DFT results

WSeTe (space group P63mc), sheet, 1 layer by PET-OMAD-S+D3(BJ) (machine-learned potential) → ΔEf -0.1 eV per atom
PtRu2GaAl2 (space group Cmmm, orthorhombic), (100)-oriented surface, 10.6 Å film by r2SCAN+rVV10+SOC (remark: doubtful: it includes the strain energy of another functional's geometry) → γ_surf 2.5 J m-2
Ag5Pb2O6 (space group P-31m), In substituting for Pb, 16.7% In by DFT-PBEsol → DOS near EF (about ±0.4 eV) 0.090 states/eV per atom
RuNiGe2 (space group Pmc2_1, orthorhombic), (010)-oriented surface, 12.3 Å film by DFT-r2SCAN → work function φ 4.3 eV
hcp copper, (11-20)-oriented surface, 6.4 Å film by DFT-PBEsol → work function φ 4.2 eV [lab value: Cu (Fm-3m): work function = 4.7 eV (approximate value, photoelectric)]
rutile TiO2 (space group P42/mnm), (101) surface, 5.0 Å film by AM05 (remark: doubtful: it includes the strain energy of another functional's geometry) → γ_surf 0.9 J m-2 [lab value: TiO2 (rutile, P42/mnm): mean surface energy = 2.2 J/m² (surface enthalpy)]
inverse spinel dizinc stannate (space group Imma, orthorhombic), substitutional Si on the Sn site (Si(Sn)), 1 in 4 by DFT-PBE → length of lattice vector a 6.030 Å, lattice parameter b 6.195 Å, c-axis length 8.719 Å, average bond length at the dopant site (6 nearest neighbors) 1.863 Å, relative change in volume per atom -4.160 %
NiPt (space group R-3m, rhombohedral), (11-20)-oriented surface, 6.7 Å film by DFT-PBEsol → work function φ 4.5 eV
TiMoN2 (space group P-6m2, hexagonal) by SevenNet-l3i5 (machine-learned potential) → C44 56.46 GPa, ν (Hill average) 0.336, speed of sound (longitudinal, polycrystalline) 7.625 km/s, vt (polycrystal) 3.793 km/s, Debye temperature from elastic constants 584.1 K
Al4PAs2Sb (space group P3m1, trigonal), neutral vacancy on the Al sublattice (V(Al)) (next to 4 As), 32-atom cell, from the pure elements by DFT-r2SCAN (remark: doubtful) → defect formation energy 3.7 eV
CoNiGeSi (space group Pmn2_1, orthorhombic), (010)-oriented surface, 10.7 Å film by PET-OMat-S (machine-learned potential) → γ_surf 1.9 J m-2
α-cesium fluorosulfinate by DFT-PBEsol → calculated minimum direct band gap 4.632 eV
ordered Ge1.5Si1.5N4 (space group R3, rhombohedral), substitutional S on the N site (S(N)) (next to 2 Ge and 1 Si), 1 in 16 by DFT-PBE (remark: doubtful) → substitution energy E_sub 3.6 eV
Ta2W (space group Fmmm, orthorhombic), (100)-oriented surface, 4.8 Å film by DFT (LDA) (remark: doubtful: it includes the strain energy of another functional's geometry) → γ_surf 3.6 J m-2
Na2MgMn3O8 (space group R-3m) by DFT-PBE → magnetic moment per atom 0.6 Bohr magnetons per atom
ordered Mg0.5Zn0.5Se (space group P3m1, trigonal) by DFT-PBEsol → bulk modulus B 55 GPa